DFT (r2SCAN) predicts that GeSi4C4Sn in No. 82 (uniaxial strain ∥ [001]: -0.75%) has a mean transverse normal strain of 0.205 %. DFT (r2SCAN) gives ordered Zn0.5Cd0.5O in No. 123 (uniaxial strain ∥ [001]: +3.6%) a mean transverse normal strain of -1.135 %. DFT (r2SCAN) gives Sn2Ge3S2Se3 in No. 160 (uniaxial strain ∥ [0001]: -0.75%) a mean transverse normal strain of 0.185 %. DFT (r2SCAN) predicts that Hf2RhAu3 in No. 99 (uniaxial strain ∥ [110]: +0.5%) has a mean transverse normal strain of -0.116 %. hybrid DFT (HSE06) gives ordered AlAs0.2Sb0.8 in No. 160 (uniaxial strain ∥ [1-100]: +3%) a mean transverse normal strain of -0.697 %. DFT (r2SCAN) gives MgLa2SnO6 in No. 148 (uniaxial strain ∥ [0001]: +1.6%) a mean transverse normal strain of -0.319 %. DFT (r2SCAN) predicts that PtNiGe2Si2 in No. 166 (uniaxial strain ∥ [0001]: -1.2%) has a mean transverse normal strain of 0.402 %. DFT (r2SCAN) gives BaB2GeO6 in No. 148 (uniaxial strain ∥ [0001]: -0.75%) a mean transverse normal strain of 0.178 %.